DFT results

Within HSE06, the Ga_Sn defect in rutile SnO₂ [No. 136] (charge 0, spin 1/2, about C2v symmetry, nucleus: Sn with 6 O at 2.05 to 2.09 Å, 3.72 Å from the atom with the most spin, mean of 2 alike) (remark: the isotropic part lacks core polarization) is found to have an isotropic component of the tin-119 hyperfine tensor of 15.7 MHz and a ¹¹⁹Sn dipolar hyperfine coupling T (A∥ = a_iso + 2T) of -0.43 MHz. AlN (wurtzite), Mg content 12.5% and Hf content 12.5% of cation sites (no applied stress, one SQS realization with cell contents Al₃₆Mg₆Hf₆N₄₈) was studied in r2SCAN+rVV10, where its cell volume normalized per cation site equals 22.28 Å³, its c/a ratio equals 1.558 and its ū (cell-averaged internal parameter) equals 0.3898.